Simulation summary

crystal	symmetry	functional	remark	alloy formation enthalpy from the Imm2 parent compounds HfTi2Fe3Rh3Ga3 and HfTi2Fe3Ir3Ga3 [meV atom⁻¹]
HfTi2Fe3Ir2RhGa3	Cm, No. 8	OFR2	doubtful: it includes the strain energy of another functional's geometry	1.006